NiSb3Zr5 [P63/mcm, no. 193], zinc dopant on a nickel site, 1 in 4 / r2SCAN meta-GGA / ΔE_sub: -0.1 eV
AlGa3In3Sb7 [Cm, no. 8], tin dopant on an indium site (site 2 of 3), 1 in 9 / PET-MAD-S 1.6+D3(BJ) (machine-learned potential) / ΔE_sub: 0.5 eV
V2Ru3 [I4/mmm], Ti substituting for V, 1 in 10 / HSE06 hybrid DFT / ΔE_sub: -0.8 eV
AlInSe2 [Cc, no. 9], arsenic dopant on a selenium site (site 2 of 2), 1 in 16 / PET-MAD-S 1.6 (machine-learned potential) (remark: doubtful: it relaxed to a cell whose proportions differ from the given one's by over 8%) / ΔE_sub: 1.3 eV
AgAl5Co4 [P4/mmm, no. 123], gold dopant on a silver site, 1 in 4 / MACE-MPA-0 (machine-learned potential) / ΔE_sub: -0.5 eV
tetragonal N3Nb4, yttrium dopant on a niobium site (5-fold site), 1 in 20 / PET-OMAD-S (machine-learned potential) / ΔE_sub: -0.8 eV
Hf2Zr2Al3 [P6/mmm], Ta substituting for Zr, 1 in 12 / optB86b-vdW (remark: doubtful: it includes the strain energy of another functional's geometry) / ΔE_sub: 0.8 eV
Al3W [Pmm2, no. 25], molybdenum dopant on a tungsten site, 1 in 8 / GGA-PBEsol / ΔE_sub: -0.4 eV
δ-Al3Ni2 [P-3m1, no. 164], palladium dopant on an aluminum site (6-fold site), 1 in 18 / HSE06 hybrid DFT / ΔE_sub: 1.7 eV
MgZn2-type ScTc2, magnesium dopant on a scandium site, 1 in 12 / HSE06 hybrid DFT / ΔE_sub: 1.0 eV
tetragonal PdS, zinc dopant on a palladium site (site 3 of 3), 1 in 16 / r2SCAN meta-GGA / ΔE_sub: -0.2 eV
NbVO5 [Pnma], Ta substituting for V, 1 in 4 / GGA-PBEsol / ΔE_sub: -1.0 eV
LiAlO2 [I41/amd], Cd substituting for Al, 1 in 10 / GGA-PBEsol / ΔE_sub: 7.9 eV
HgMgSe2 [Pmn21, no. 31], chlorine dopant on a selenium site (next to 1 Hg and 3 Mg), 1 in 16 / GGA-PBEsol / ΔE_sub: -0.2 eV
As2CuU [P4/nmm, no. 129], lithium dopant on a copper site, 1 in 8 / HSE06 hybrid DFT (remark: doubtful: it includes the strain energy of another functional's geometry) / ΔE_sub: -0.9 eV
NbSi4C5 [P3m1], Ta substituting for Nb, 1 in 7 / GGA-PBEsol / ΔE_sub: -0.2 eV
AlB2Ga2P5 [Cm, no. 8], cadmium dopant on a gallium site (site 2 of 2), 1 in 10 / r2SCAN+SOC (remark: doubtful: it includes the strain energy of another functional's geometry) / ΔE_sub: 1.6 eV
CdHgMg2Se4 [I-42m, no. 121], bismuth dopant on a selenium site, 1 in 16 / PET-OMat-S (machine-learned potential) / ΔE_sub: 2.6 eV
RuSe8Ta3 [Cm, no. 8], arsenic dopant on a selenium site (site 2 of 4), 1 in 16 / rVV10 (remark: doubtful: it relaxed to a cell whose proportions differ from the given one's by over 8%) / ΔE_sub: 1.4 eV
lonsdaleite Ge, boron at a substitutional site, 1 in 48 / vdW-DF-cx (remark: doubtful: it includes the strain energy of another functional's geometry) / ΔE_sub: 0.7 eV
AlGaInSb3 [Pm, no. 6], zinc dopant on an aluminum site (site 2 of 2), 1 in 4 / PET-MAD-S 1.6 (machine-learned potential) / ΔE_sub: 0.3 eV
CdTe6Zn5 [P-4m2, no. 115], lithium dopant on a zinc site (site 3 of 3), 1 in 10 / HSE06 hybrid DFT (remark: doubtful: it includes the strain energy of another functional's geometry) / ΔE_sub: 0.5 eV
AgSe2NbO7 [Cmcm], S substituting for Se, 1 in 8 / HSE06+D3(BJ) / ΔE_sub: -1.1 eV
Ti3Ag [P4/nmm], Cd substituting for Ag, 1 in 8 / r2SCAN+SOC (remark: doubtful: it includes the strain energy of another functional's geometry) / ΔE_sub: -0.2 eV